DFT results

HSE06 hybrid DFT run on DyZnAsO (P4/nmm, no. 129) (remark: 4f levels left out) finished: computed band gap = 1.75 eV
r²SCAN, with faces that a learned potential relaxed and DFT didn't run on Hf4V2O (Fd-3m, no. 227) finished: E_form of a 5 nm particle from MLFF-relaxed slabs not re-relaxed in DFT = -0.507 eV/atom
r2SCAN meta-GGA run on Ni6Ir15Cu2Au4 (C2/m, no. 12) finished: heat of formation = 0.04 eV/atom
RPBE run on Cu13Ta6Nb6O36 (C2/m, no. 12), compare: mixture finished: V_0 (RPBE) = 14.81 Å3/atom, RPBE enthalpy of formation ΔH_f at 0 K = -1.857 eV/atom, RPBE max. site moment = 0.07 μ_B
r²SCAN+rVV10 run on Rb5LaBi4Te10 (C2/m, no. 12) finished: density ρ = 5.74 g cm⁻³, energy relative to competing phases = 5 meV atom⁻¹, crystal binding energy relative to isolated atoms = 3.11 eV/atom
r2SCAN meta-GGA run on RbInO2 (R-3m, no. 166) finished: heat of formation = -1.74 eV/atom
r2SCAN meta-GGA run on AcPtPb (P-62m) finished: bulk modulus = 82 GPa
r2SCAN meta-GGA run on Re2Mn4Fe8Si4Bi5 (Cmmm, no. 65) finished: bulk modulus = 71 GPa
r2SCAN meta-GGA run on Li2CuVS4 (I-42m), (101) surface finished: surface energy = 0.21 J/m2
r²SCAN+rVV10 run on InTe2 (P-3m1, no. 164) finished: average volume per atom = 30.1 Å3/atom
r²SCAN+rVV10 run on BeHf4Zr2Cl12 (P-1, no. 2) finished: total magnetic moment per atom = 0.00 Bohr magnetons per atom
r2SCAN meta-GGA run on CsSc2S3 (P-3m1, no. 164), (01-12) surface finished: work function Φ = 2.25 eV
HSEsol run on Tl3VO4 (Imm2, no. 44) finished: computed minimum direct band gap = 3.54 eV, computed band gap including spin-orbit coupling = 3.14 eV, density ρ = 7.88 g cm⁻³, energy relative to competing phases = 8 meV atom⁻¹
r2SCAN meta-GGA run on Na2CuVO4 (Pmn21, no. 31) finished: total magnetic moment per atom = 0.00 Bohr magnetons per atom
r2SCAN meta-GGA run on Sm3RhTe2 (C2/m, no. 12) (remark: 4f moments left out) finished: total magnetic moment per atom = 0.00 Bohr magnetons per atom
r²SCAN+rVV10 run on Na6TaSbS8 (P-4, no. 81) finished: density ρ = 3.21 g cm⁻³, energy relative to competing phases = 5 meV atom⁻¹, crystal binding energy relative to isolated atoms = 3.80 eV/atom
r2SCAN meta-GGA run on Ca3Zn2Ge3 (Cmcm, no. 63) finished: density ρ = 4.53 g cm⁻³, energy relative to competing phases = 49 meV atom⁻¹, crystal binding energy relative to isolated atoms = 3.21 eV/atom, electronic DOS g(E_F) = 0.08 per eV per atom
r2SCAN meta-GGA run on spinel Cd2SiO4 finished: heat of formation = -1.95 eV/atom
r2SCAN meta-GGA run on Y5ZrN6 (C2/m, no. 12) finished: heat of formation = -1.98 eV/atom
HSE06 hybrid DFT run on PbZr2O6 (P21/c, no. 14) finished: computed band gap = 2.96 eV
r2SCAN meta-GGA run on Yb2Ta6C7 (P-3m1, no. 164) finished: bulk modulus = 180 GPa
r²SCAN, averaged at 300 K, over all directions run on Cu3GaAl10O18 (P1) finished: average effective mass of holes = 3.46 m₀
r²SCAN+U run on MgCoO3 (P-1, no. 2) finished: bulk modulus = 184 GPa
r2SCAN meta-GGA run on Zr4Fe6RuAl (P-3m1) finished: largest atom-resolved magnetic moment = 2.55 μ_B, magnetization = 0.00 T, abs(P(E_F)) = 0.00 %, energy advantage of parallel spin alignment over the best alternative arrangement = -10 meV per magnetic atom
HSE06 hybrid DFT run on Cs6Ta5NbBrF35 (P1, no. 1) finished: computed band gap = 4.52 eV
r2SCAN meta-GGA run on Ga4Ti7O16 (P63/mmc), (0001) surface finished: surface energy = 0.41 J/m2
G₀W₀@r²SCAN run on LiZnSnSbO6 (Pnn2) finished: computed fundamental band gap from G₀W₀ = 4.59 eV
r2SCAN meta-GGA run on fluorite-type CuAl2 finished: heat of formation = -0.21 eV/atom; vs experiment: CuAl2 (I4/mcm): formation enthalpy = -9.75 kcal/mol, or -0.141 eV/atom (298 K)
r2SCAN meta-GGA run on Ba4PbO6 (R-3c, no. 167) finished: heat of formation = -2.41 eV/atom
HSE06 hybrid DFT run on rocksaline MgMoN2 finished: computed minimum direct band gap = 2.44 eV, computed band gap including spin-orbit coupling = 1.21 eV, density ρ = 6.48 g cm⁻³, energy relative to competing phases = -234 meV atom⁻¹
r²SCAN+rVV10 run on Hg2Zn5Al2Se6S4 (P-4m2, no. 115) finished: average volume per atom = 23.1 Å3/atom
G0W0 with spin-orbit coupling run on Zn2SnSiAs4 (I-4, no. 82) finished: computed band gap = 1.31 eV